Computed values

crystal, system, method, remark, result
"H2O2 attack on the Ge–O bond of Ge(OH)F2–OSiH3, a cluster model of the oxide of SiGe, in aqueous solution, with the O–O bond of H2O2 retained", "1 M etchant, 3 more waters treated explicitly, associative channel", ωB97M-V/C-PCM//B3LYP-D4, this method missed its lab check; another of the molecules may react from a side branch more easily, "Gibbs free energy barrier at 25 °C (largest rise from the reactants or any preceding minimum, including off-path minima) 31.5 kJ mol⁻¹; log10 k (Eyring, per bond, k in s⁻¹, 25 °C, 1 M etchant) 7.3"
a-InGaZnO (In:Ga:Zn = 3:2:1), "O atom (bonded to 1 In and 2 Ga; 3.55 Å from the defect) at interstitial H (charge +1; as a hydroxyl; nearest metals Ga at 2.2 Å, Ga at 2.4 Å, Zn at 2.5 Å, In at 3.0 Å and In at 3.0 Å)", LAK on r2SCAN geometries, such values missed their lab check; a learned potential made the glass, NQCC C_Q for ¹⁷O 5.61 MHz
amorphous LaAlO3, "one Ar atom, at one cell's bottleneck, in a ring of 3 Al, 2 La and 5 O atoms, centred 1.95 Å from the nearest atom of the undisturbed glass, closest contact Ar to O 2.56 Å", transition-state theory on r2SCAN+rVV10, not checked against measurements; a learned potential made the glass; bonds of the glass change; uncertain by an order of magnitude or more; a real film may be far more permeable, "log10 permeability coefficient (mol m⁻¹ s⁻¹ Pa⁻¹) for that cell at 25 °C, dilute gas -64.0; log10 permeability coefficient (mol m⁻¹ s⁻¹ Pa⁻¹) for that cell at 200 °C, dilute gas -45.6; log10 permeability coefficient (mol m⁻¹ s⁻¹ Pa⁻¹) for that cell at 400 °C, dilute gas -36.3"
second intermediate in the aqueous cleavage of the Zr-O bond of Zr(OH)3-OZr(OH)3 (a cluster model of ZrO2) by acetic acid, "3 further explicit waters, etchant at 1 mol/L, a path on which the metal first binds the new group; at this point: with the bond whole and a new group other than water on the metal", ωB97M-V/SMD//B3LYP-D4, -, Zr–O(leaving group) Wiberg bond index 0.20; intrinsic atomic orbital (IAO) charge on the Zr center 1.73 e; charge of the departing O atom in the intrinsic atomic orbital basis -0.70 e